Simulation summary

InAl2Sb3 (C2) was studied in DFT-PBEsol, where its volume equals 30.9 Å³/atom.
Within r²SCAN+rVV10, a tantalum atom occupying a scandium lattice site in ScCu5 (F-43m) (1 of 4 replaced) is found to have a density of states within about 0.4 eV of the Fermi energy of 0.479 states/eV per atom.
VInSbF6 (P3) was studied in HSE03, where its calculated largest eigenvalue gap in the neighborhood of the Fermi level equals 2.298 eV, its calculated E_gap (HOMO-LUMO) equals 2.298 eV and its largest local magnetic moment (spin contribution) equals 2.692 μ_B.
The (11-20) surface of Pd3AuSn6 (R-3m) (4.4 Å film) was studied in hybrid DFT (HSE06) (remark: doubtful: it includes the strain energy of another functional's geometry), where its surface energy equals 0.70 J/m2.
Within hybrid DFT (HSE06), a strontium atom occupying a calcium lattice site in Ca2MgPd4Sb3 (P-4m2) (1 of 8 replaced) is found to have a density of states within about 0.4 eV of the Fermi energy of 0.364 states/eV per atom.
Within r²SCAN+D3(BJ), an ultrathin sheet of Nb2RhS6 (C2/m) (1-layer) (remark: doubtful) is found to have an electron work function of 6.13 eV.
A (10-10) slab of Fe5Sn (P-3m1) (film thickness 14.2 Å) was studied in DFT (r2SCAN), where its electron work function equals 3.95 eV.
Within DFT (r2SCAN), a carbon atom occupying a germanium lattice site (site 2 of 8) in Ge2Si (P1) (1 of 16 replaced) is found to have a lattice parameter along the a axis of 3.863 Å, a cell length b of 6.380 Å, a lattice constant c of 10.24 Å, an average bond length at the dopant site (4 nearest neighbors) of 2.057 Å and a relative change in mean atomic volume of -5.183 %.
Within hybrid DFT (HSE06), a (11-20) slab of CoNiSn4 (R-3m) (film thickness 8.7 Å) (remark: doubtful: it includes the strain energy of another functional's geometry) is found to have a surface energy of 0.90 J/m2.
A gallium atom occupying a gold lattice site in Mg2PdAu4Zn (P4/mmm) (1 of 16 replaced) was studied in DFT (r2SCAN), where its lattice parameter along the a axis equals 4.145 Å, its lattice constant c equals 7.661 Å, its average bond length at the dopant site (12 nearest neighbors) equals 2.843 Å and its relative change in mean atomic volume equals -0.277 %.
Within DFT (r2SCAN), CaAu3Zn3 (P6_3/m) is found to have a lattice parameter along the a axis of 8.437 Å, a lattice constant c of 4.148 Å, a crystal density of 10.74 g/cm3, a mean nearest-neighbour distance of 2.655 Å and a shortest nearest-neighbor distance of 2.614 Å.
A (11-20) slab of LiAuH2 (R-3m) (film thickness 14.1 Å) was studied in hybrid DFT (HSE06), where its distance between the top and bottom atomic planes of the slab equals 13.11 Å and its shortest nearest-neighbor distance equals 1.644 Å.
Within hybrid DFT (HSE06), Mg2Mo3O8 (P6_3mc) (remark: doubtful: a label or description may not fit the structure that was computed) is found to have a calculated largest eigenvalue gap in the neighborhood of the Fermi level of 1.927 eV and a calculated E_gap (HOMO-LUMO) of 1.927 eV.
Within DFT-PBEsol, a (110) slab of Fr3Bi (Fm-3m) (film thickness 13.3 Å) (remark: doubtful) is found to have a density of states within about 0.2 eV of the Fermi energy of 0.699 states/eV per atom.
Within DFT (r2SCAN), In3Al3N4P2 (P1) is found to have a calculated E_gap (HOMO-LUMO) of 0.000 eV.
A neutral Pt vacancy in RuPt (P4/nmm) (36-atom cell, Ru-rich) was studied in hybrid DFT (HSE06) (remark: doubtful: it includes the strain energy of another functional's geometry), where its defect formation enthalpy ΔHf equals 1.96 eV.
A germanium atom occupying an arsenic lattice site in NiAs-type AlAs (1 of 36 replaced) was studied in hybrid DFT (HSE06), where its density of states within about 0.4 eV of the Fermi energy equals 0.170 states/eV per atom.
The (001) surface of CoPt2 (I41/amd) (22.9 Å film) was studied in hybrid DFT (HSE06), where its electron work function equals 5.02 eV.
Within r²SCAN+rVV10, FeCoPtNi (I-4m2) is found to have a density of states within about 0.2 eV of the Fermi energy of 0.596 states/eV per atom, a Fermi-surface average of vF of 4.012 10⁵ m/s, a spin polarisation of the electronic states near the Fermi level of -54.07 % and a largest local magnetic moment (spin contribution) of 3.155 μ_B.
Within DFT-PBEsol, the (11-20) surface of Al2PAs (P-6m2) (9.1 Å film) is found to have an electron affinity of 4.20 eV.
HfScNbB6 (P-6m2) was studied in PET-MAD-S 1.6 (machine-learned potential), where its vt (polycrystal) equals 5.174 km s⁻¹ and its θD^el equals 792.6 K.
A silver atom occupying an aluminum lattice site in AlN (F-43m) (1 of 27 replaced) was studied in DFT (r2SCAN), where its ΔE_sub equals 8.04 eV.
A vanadium atom occupying a zirconium lattice site (site 2 of 2) in Zr3Ni4Bi2Sb2 (Fmm2) (1 of 9 replaced) was studied in hybrid DFT (HSE06), where its calculated E_gap (HOMO-LUMO) equals 0.000 eV, its net spin magnetization integrated over the cell equals 1 μ_B and its largest local magnetic moment (spin contribution) equals 1.986 μ_B.
A titanium atom occupying an indium lattice site in delafossite AgInO2 (R-3m) (1 of 7 replaced) was studied in hybrid DFT (HSE06), where its ΔE_sub equals -3.38 eV.
Within hybrid DFT (HSE06), a vanadium atom occupying a zirconium lattice site in cubic ZrAl3 (1 of 8 replaced) is found to have a density of states within about 0.4 eV of the Fermi energy of 0.387 states/eV per atom.
Within DFT-PBEsol, Cr4NiGaS8 (I-4m2) is found to have a density of states within about 0.4 eV of the Fermi energy of 0.440 states/eV per atom, a spin polarisation of the electronic states near the Fermi level of 57.39 % and a largest local magnetic moment (spin contribution) of 2.587 μ_B.
Within r²SCAN+D3(BJ), a (010) slab of MgCd3SSe3 (Cm) (film thickness 10.6 Å) is found to have an electron affinity of 3.97 eV.
Within DFT-PBEsol, a film, in (0001) orientation, of Cu3Si (thickness t ≈ 8 Å) is found to have a calculated band-gap energy of 0.00 eV.
Within DFT-PBEsol, MgY2GeO6 (R-3) is found to have a K0 of 137 GPa.
A (001) slab of Zr2Ni7 (C2/m) (film thickness 11.9 Å) was studied in EAM (force field), where its surface energy equals 2.02 J/m2.
Within r²SCAN+D3(BJ), a sulfur atom occupying an oxygen lattice site (site 2 of 3) in orthorhombic BaSiO3 (1 of 24 replaced) is found to have a ΔE_sub of 2.92 eV.
A neutral H vacancy in a sheet of H2Cd2O3 (28-atom cell) was studied in TASK, where its net spin magnetization integrated over the cell equals 1 μ_B and its largest local magnetic moment (spin contribution) equals 0.443 μ_B.